Calculated properties

Q: What does r2SCAN give for trigonal Pd2AuCuSn4 [P-3m1, no. 164]?
A: The E_form is -0.29 eV per atom.

Task: estimate the PET-OMAD-S (machine-learned potential) result for orthorhombic Ti5NbRu6 [Immm, no. 71].
Answer: E_form -0.66 eV per atom

Q: What does LDA give for tetragonal MnAl2 [P4/mmm, no. 123] (remark: doubtful)?
A: The E_form is -0.19 eV per atom.

Q: What does r2SCAN give for tetragonal Bi2RuScO6 [P4/mmm, no. 123]?
A: The E_form is -1.59 eV per atom.

Task: estimate the HSE06 result for rhombohedral Ca3Al2S5Se [R3, no. 146].
Answer: E_form -1.62 eV per atom

Q: What does OFR2 give for tetragonal BaSr3Pd [I4mm, no. 107]?
A: The E_form is -0.27 eV per atom.

Q: What does LDA give for rhombohedral Ti2CuAl4 [R-3m, no. 166] (remark: doubtful: it includes the strain energy of another functional's geometry)?
A: The E_form is -0.10 eV per atom.

Task: estimate the PBEsol result for monoclinic FeCSi [C2/m, no. 12] (remark: not the ground state).
Answer: E_form 0.17 eV per atom

Q: What does r2SCAN give for InCdTiCl6 [P312]?
A: The E_form is -1.50 eV per atom.

Task: estimate the MACE-MPA-0 (machine-learned potential) result for Zr3N [P6322].
Answer: E_form -0.94 eV per atom

Task: estimate the HSE06 result for tetragonal Al5SiS4 [I4/m, no. 87] (remark: doubtful: this method may have relaxed the cell to another structure than the given one).
Answer: E_form -0.51 eV per atom

Task: estimate the r2SCAN result for cubic ScPt7 [Fm-3m, no. 225].
Answer: E_form -0.56 eV per atom